First-principles data

compound; system; method; remark; result
CO adsorbed on Ru(0001) with an O precoverage of 13.8 nm⁻²; simulation cell of 1.02 nm² in the surface plane; r²SCAN+rVV10//rev-vdW-DF2; the same calculation in rev-vdW-DF2 missed its lab check on clean surfaces; "adsorption energy ΔE_ads (exothermic negative) -1.01 eV; E_ads − E_ads(clean surface), positive if weaker 1.21 eV"
MeNH2 adsorbed on Si(100)-(2×1), with one Cl on each dimer atom; coverage 0.85 per nm², intact; RPA@PBEsol//r²SCAN+rVV10; not checked against measurements; adsorbate binding energy Eb (more negative = stronger binding) -0.25 eV
TeEt2 adsorbed on α-cristobalite SiO2(101) with 4.9 single silanols per nm²; non-dissociative adsorption, θ = 0.61 nm⁻²; r²SCAN+rVV10; this method missed its lab check; adsorbate binding energy Eb (more negative = stronger binding) -0.73 eV
MeOH adsorbed on bare monoclinic HfO2(001); coverage 0.95 per nm², intact; HSE06-D3//r²SCAN+rVV10; "the surface is metastable, as it has a lower form; at best metastable, as a reacted form is lower in r2SCAN+rVV10"; adsorbate binding energy Eb (more negative = stronger binding) -1.69 eV
SnBr4/hydroxylated α-Al2O3(0001), bridging OH density 15.3 nm⁻²; non-dissociative adsorption, θ = 0.73 nm⁻²; ωB97M-V//r²SCAN+rVV10; "not checked against measurements; a bond of the surface opens"; adsorbate binding energy Eb (more negative = stronger binding) -0.83 eV
MoOF adsorbed on Mo(110) with an O precoverage of 6.2 nm⁻²; simulation cell of 1.12 nm² in the surface plane; RPBE//rev-vdW-DF2; "the same calculation in rev-vdW-DF2 missed its lab check on clean surfaces; the layer rearranges into a higher form than its reference, and a lower one may exist"; "adsorption energy ΔE_ads (exothermic negative) -3.51 eV; E_ads − E_ads(clean surface), positive if weaker 0.87 eV"
H2O precursor or reactant on a fluorinated monoclinic ZrO2(-111) surface with 18.0 fluorine atoms per nm²; non-dissociative adsorption, θ = 0.75 nm⁻²; r²SCAN+rVV10 in VASP; "not checked against measurements; the surface is metastable, as it has a lower form; a bond of the surface opens"; adsorbate binding energy Eb (more negative = stronger binding) -1.12 eV
H2(ads) on Ir(111) with an initial acetylacetonate coverage of 1.9 per nm²; 1.61 nm² cell, acac: acetylacetonate; r²SCAN+rVV10//rev-vdW-DF2; "the same calculation in rev-vdW-DF2 missed its lab check on clean surfaces; an adsorbed state may be short-lived"; adsorption energy ΔE_ads (exothermic negative) -0.10 eV
Si2Cl6 on the Si-terminated C49-TiSi2(021) surface (a < c < b); -; RPBE//rev-vdW-DF2; the same calculation in rev-vdW-DF2 missed its lab check; "adsorption energy ΔE_ads (exothermic negative) 0.40 eV; reaction energy to form it from the gases HCl, SiH4 and H2 -3.62 eV"
GaEt3 adsorbed on β-Si3N4(0001) with 6.0 OH and 6.0 NH per nm²; non-dissociative adsorption, θ = 0.67 nm⁻²; r²SCAN+rVV10; "not checked against measurements; the surface is metastable, as it has a lower form"; adsorbate binding energy Eb (more negative = stronger binding) -0.94 eV